First-principles data

Within DD-RSH-CAM, C12H36Cl12O6S6Tc3 (space group P-1) (at 3 GPa) is found to have a net magnetic moment μ of 0.12 μB per atom.
trigonal Zr$_{2}$TiVS$_{8}$ (space group P$\bar{3}$m1, trigonal) was studied in r2SCAN+D3(BJ)+SOC, where its net magnetic moment μ equals 0.08 μB per atom.
Within HSE06, tetragonal Ti$_{2}$Co$_{3}$Al (space group P4/mmm, tetragonal) (remark: doubtful) is found to have a net magnetic moment μ of 0.36 μB per atom.
Within PBEsol, Fe5Pt3 (space group I4/mmm) is found to have a net magnetic moment μ of 1.83 μB per atom.